DFT results

Task: estimate the r2SCAN+rVV10 + transition-state theory with a kT/h prefactor result for a near-interfacial In DB backed by one O and two P in the Al$_{2}$O$_{3}$/InP(001) heterostructure (In-terminated substrate) (0.5 Å into the InP from interface 1, the upper cation-terminated (001) face of InP against Al2O3, total charge 0, reaction: In• + H2 → In-H + H) (remark: one path at one site in one model; the released atom ends up bonded, not free; not checked against measurements).
Answer: log10(k$_{f}$/s⁻¹) with zero-point energy correction at 125 °C -1.1 and log10(k$_{f}$/s⁻¹) with zero-point energy correction at 400 °C 4.8

Q: What does r2SCAN+rVV10 + transition-state theory with a kT/h prefactor give for a Si dangling bond (backed by three Si) near the interface of HfSiO4 on Si(001) (0.5 Å into the Si from interface 2, the lower (001) face of Si against HfSiO4, total charge 0, reaction: Si• + H2 → Si-H + H) (remark: one path at one site in one model; the released atom ends up bonded, not free; an end point may not be fully relaxed; more than one step, with one saddle converged; the same calculation in HSE06 missed its lab check)?
A: The log10(k$_{f}$/s⁻¹) with zero-point energy correction at 125 °C is 1.8 and the log10(k$_{f}$/s⁻¹) with zero-point energy correction at 400 °C is 6.6.